Simulation summary

| crystal | space group | method | formation enthalpy [eV/atom] |
|---|---|---|---|
| TlNa2KCl4 | P2/m, no. 10 | DFT-PBEsol | -1.7 |